Computed values

compound  case  method  remark  result
the reactant complex of the gas-phase abstraction Rh(cod)Cp + H → Rh(cyclo[CH2CH2CHCHCH2CHCHCH])Cp + H2  doublet; cod: 1,5-cyclooctadiene  PBE0-D3(BJ)//ωB97X-D3(BJ)  not checked against measurements  enthalpy at 298 K relative to the separated reactants -0.9 kJ/mol
aqueous half-reaction [CrO2F3(OH)]²⁻ + 3 H⁺ + 3 e⁻ ⇌ [CrF3(OH)2(H2O)]²⁻  -  ωB97M-V/SMD//B3LYP-D4 with 12 explicit outer waters  the method's mean absolute error on like measurements is 0.19 V  standard reduction potential vs SHE 2.01 V